Calculated properties

dibismuth tritelluride, atomically thin sheet by LAK → ionization potential (IP) 5.63 eV